compound, theory, remark, forward activation barrier from the adsorbed reactant [eV]
reaction NH* → H* + N* on Si/Ti-terminated C54-TiSi2(131) (axes a < b < c), r2SCAN+rVV10//rev-vdW-DF2, the same calculation in rev-vdW-DF2 missed its lab check, 1.74